Computed values

The etch step (*Si)GeCl3 + HF(g) → *SiH + GeCl3F(g) (HF breaking the last Ge-Si back bond) on Si(111):H with one H per top Si (1.15 nm² supercell) was studied in r2SCAN+rVV10, where its ΔE_ZPE for the barrier measured from the adsorbed state equals -0.14 eV, its ΔZPE‡ (separated reactants → TS) equals -0.09 eV, its zero-point energy contribution to the adsorption energy prior to reaction equals 0.05 eV and its reaction ZPE change, ΔZPE_rxn (separated products minus separated reactants) equals 0.00 eV.
Magnesium at an interstitial site (Mg_{i}) in 3C-silicon carbide in F-43m, no. 216 (ground-state configuration along the migration path) was studied in HSE06 (remark: not checked against measurements), where its Ω_rel for q = +2 with EF at the valence-band maximum equals 13.0 Å3 and its relaxation volume for q = +2, EF at the CBM equals 12.1 Å3.
A Cl atom (in Cl3MoO; bonded to Mo) of reacted MoOCl4 (split into Cl3MoO (on Ir) and Cl (on Ir)) on bare Ir(111) (coverage 0.98 per nm²) was studied in r2SCAN ΔSCF on r2SCAN+rVV10 geometries (remark: not checked against measurements; other products may be lower; a charge-transfer final state, so the main line may lie higher), where its Cl 2p3/2 core-level shift (CLS) from Cl bound to Mo in gas-phase MoOCl4 after conversion to the vacuum scale by adding the adsorbate-free surface's work function equals -2.25 eV and its Cl 2p3/2 BE shift due to final-state effects, referenced to Cl bound to Mo in MoOCl4 vapor (WF of the adsorbate-free surface added to the BE) equals -1.96 eV.
Ni/Si-terminated NiSi(111) with an adlayer of F atoms (supercell area of 1.16 nm²) was studied in RPBE//rev-vdW-DF2 (remark: not checked against measurements; the surface itself rearranges; at best metastable in rev-vdW-DF2; may be far too high, as forms that rebuild the surface were set aside), where its mean energy of formation per adsorbate from F2(g) at 14.7 per nm² equals -3.27 eV.
Within r2SCAN+rVV10, a Cl atom (in Cl3H2MoN; bonded to Mo; one of 2 alike) of the adsorbed product of the step O-MoCl4* + NH3 → O-MoCl3(NH2)* + HCl (earlier: MoCl5 binds at O-H and loses Cl as HCl) on α-cristobalite SiO2(101) surface with 4.9 single silanol groups per nm² (0.61 nm⁻² coverage) (remark: the product may have lower forms) is found to have a bonded Cl–Mo distance of 2.28 Å and a vertical offset Δz from the highest non-H atom of the pre-adsorption surface of 2.0 Å.
The etch step (*Ge)GeCl3 + *Ge-Cl → *Ge-*Ge + GeCl4(g), where the two that stay were already bonded before the step (GeCl4 leaving, with a neighbour's Cl; once the site has reacted with 2 HCl) on Ge(100)-(2×1), with one Cl on each dimer atom (1.28 nm² cell) was studied in rev-vdW-DF2//r2SCAN+rVV10 (remark: r2SCAN+rVV10 missed its lab check on desorption; includes the strain of a crowded layer), where its ΔE_rxn including desorption of the products equals 0.74 eV and its product desorption energy equals 0.17 eV.
Within RPBE ΔSCF on r2SCAN+rVV10 geometries, a Xe atom (bonded to Mo of the surface) of reacted XeF2 (split into Xe (on Mo) and 2 × F (on Mo)) on uncovered (110) face of molybdenum (0.89 nm⁻² coverage) (remark: not checked against measurements; other products may be lower) is found to have a ΔEB(Xe 3d5/2) relative to Xe bound to 2 F in XeF2(g), with the adsorbate-free work function φ added to the Fermi-referenced EB of -4.43 eV.
Within r2SCAN ΔSCF, an In atom (with a share of the trapped electrons; neighbours O at 2.14, 2.19, 2.26 and 2.43 Å; nearest metal Ga at 2.67 Å; 2.54 Å from the defect) at interstitial H (charge -1; as a hydroxyl; nearest metals Ga at 2.4 Å, In at 2.5 Å, Zn at 2.6 Å, In at 2.6 Å and Ga at 3.5 Å) in melt-quenched amorphous InGaZnO4 (quench rate 3 K/ps) (remark: not checked against measurements; a learned potential made the glass; metals trap two of the electrons, and in HSE06 such forms are almost never as stable as charge +1; includes a lasting rearrangement of the glass; without the cell's charged background, about 0.2 eV higher per unit of positive charge) is found to have a ΔEB(In 3d) with respect to the pristine-film In average of -0.09 eV.
an isolated pair of neutral Sb and Cs atoms (lowest electronic state found, relative to the separate atoms) was studied in scalar-relativistic MP2 (remark: not checked against measurements), where its pair potential V(r) at r = 2.8 Å equals 0.008 eV and its pair potential V(r) at r = 3 Å equals -0.482 eV.
Within rev-vdW-DF2, the reaction RhCl(PF3)2* → Rh(PF3)2* + Cl* on Rh(111) precovered with 5.1 H per nm² (1.57 nm² cell) (remark: this method missed its lab check on clean surfaces' barriers) is found to have an apparent activation barrier, referenced to the gas-phase reactant of -3.14 eV and a TS energy shift, covered minus clean surface, gas-referenced of 0.11 eV.
A free-standing [100] NW (diameter 1.06 nm) of tantalum metal (Ta) in Im-3m, no. 229 (temperature 300 K, axial current flow, 16 atoms in the 1D unit cell) was studied in PBEsol on rescaled r2SCAN geometries (remark: not checked against measurements; run without spin, though it may be magnetic), where its ballistic conductance equals 13.5 G₀, its Sharvin conductance per unit area equals 1.21 ×10¹⁵ S/m², its ballistic conductance per area normalized to the bulk value equals 0.654 and its electrical conductivity normalized to the bulk value for the same constant relaxation time equals 0.455.
Within r2SCAN-D4//ωB97X-D3(BJ), dissociative electron capture by gaseous SnCl2(C2H4) to form the SnCl2⁻ anion and neutral C2H4 (remark: not checked against measurements) is found to have a thermodynamic threshold (T = 0 K) of -1.29 eV.
An F atom (bonded to Si of the surface; one of 2 alike) of reacted WF6 (split into F4W (on N and Si) and 2 × F (on Si)) on bare β-Si3N4(0001) (coverage 0.67 per nm²) was studied in PBEsol ΔSCF on r2SCAN+rVV10 geometries (remark: not checked against measurements; the surface is metastable, as it has a lower form; other products may be lower), where its F 1s core-level shift with respect to W-bound F in gaseous WF6 equals -1.64 eV.
the first transition state in the aqueous cleavage of the Si-O bond of Si(CH2CH2CF3)(OH)2-OSiH3 (a cluster model of a low-k film or a silane's monolayer) by F⁻ (3 further explicit waters, etchant at 1 mol/L, associative path; at this point: Si-F forms) was studied in ωB97M-V/SMD//B3LYP-D4, where its Si(central)–O(leaving) Wiberg index equals 0.60, its IAO charge on the central Si atom equals 1.80 e, its q_IAO(leaving O) equals -1.04 e and its WBI(Si–F, forming) equals 0.25.
the gas-phase reaction Mo((CH3)3CN)2Cl2 → Mo((CH3)3CN)2Cl + Cl was studied in a collision-limit estimate on CCSD(T)//PBE0-D3(BJ) with Lindemann falloff (remark: not checked against measurements), where its decadic logarithm of the maximum rate coefficient in s⁻¹ at 300 °C in 100 Pa of N2 equals -18.9.
Within HSE06 + Boltzmann transport with a constant mean free path, C1 Pb1 Zr2 in P63/mmc, no. 194 (r2SCAN-relaxed structure) (remark: not checked against measurements) is found to have an orbital contribution to the transverse MR ratio (3-axis avg., B·λ = 100 T·nm) of 1.3 %, an orbital contribution to the transverse MR ratio (3-axis avg., B·λ = 1000 T·nm) of 36 %, a relative resistivity change from orbital motion in a longitudinal magnetic field, averaged over three axes at Bℓ = 100 T nm of 0.67 % and a relative resistivity change from orbital motion in a longitudinal magnetic field, averaged over three axes at Bℓ = 1000 T nm of 11 %.
Within r²SCAN, an O atom (bonded to 3 Hf at 2.15 to 2.21 Å and 1 Ti at 2.21 Å; 2.2 Å into the amorphous HfO2 from the electrode's outer plane) in a stack of non-crystalline HfO2 confined between the (001) faces of two TiN electrodes (remark: one small model of the interface; the stack has a lower, rebuilt form) is found to have a topological (Bader) charge of O in the ground state of -1.40 e and a number of extra electrons on the core-ionised atom in bands within approximately 1 eV of the Fermi level of 0.00.
Within r²SCAN, SnO2 (tetragonal, P42/mnm) with 2.08% W occupancy of the Sn site (5.7×10²⁰ cm⁻³) (neutral dopants on a regular lattice, r2SCAN cell of the dopant-free crystal, SOC off) (remark: the same calculation in HSE06 missed its lab check) is found to have a computed ΔEg (undoped host, same electron density, jellium background) of -0.003 eV, a blue shift of the absorption edge of the undoped host at the same electron concentration in jellium of 1.026 eV, an optical effective mass of the undoped host with the same number of electrons added in a jellium background of 0.344 m_e and a bare free-carrier plasmon energy of the impurity-free host with the same number of added electrons in jellium of 1.52 eV.
Within DD-PBE0 on r2SCAN+rVV10 geometries, TiO2 (rutile phase, 8-f.u. supercell, 1 Ti replaced with Ge) (film orientation: (110), biaxial strain: -2%, SG: C2/m) (remark: not checked against measurements; for one orientation of the dopants) is found to have a computed band gap of 3.28 eV.
Within scalar-relativistic r2SCAN, an isolated pair of neutral N and Ir atoms (lowest electronic state found) is found to have a splitting between the two lowest-energy electron configurations found (R = 0.5 Å) of 0.59 eV and a splitting between the two lowest-energy electron configurations found (R = 0.7 Å) of 0.72 eV.
Within PBE0-D3(BJ)//ωB97X-D3(BJ), the gas-phase dissociative electron attachment e⁻ + ZrF2(NMe2)2 → ZrF2(NMe2) + NMe2⁻ (remark: not checked against measurements) is found to have a thermodynamic threshold (T = 0 K) of 3.22 eV.
a free pair of neutral yttrium and mercury atoms (lowest unrestricted SCF solution located) was studied in scalar-relativistic CCSD(T) (remark: less sure, as one determinant describes the pair poorly; unlike r2SCAN's), where its net number of unpaired electrons at 2.2 Å equals 1.
Within RPBE, the Σ19 (32-50) twin boundary in WC-type TaN (remark: not checked against measurements; a lower structure may exist) is found to have a work of separation, W_sep of 3.37 J m-2.
Within r2SCAN ΔSCF on r2SCAN+rVV10 geometries, an Al atom (bonded to C, and to 2 O of the surface) of intact adsorbed AlMe on hydroxylated α-Al2O3(0001) termination with 15.3 μ-OH/nm² (0.73 nm⁻² coverage) (remark: its lab check passed, but had no case like this; at best metastable, as a reacted form is lower; a bond of the surface opens) is found to have a ΔBE(Al 2p3/2) vs. the substrate peak of -1.48 eV, an initial-state Al 2p3/2 chemical shift referenced to the substrate signal of -1.04 eV and a final-state contribution to the Al 2p3/2 core-level shift relative to the substrate peak of -0.44 eV.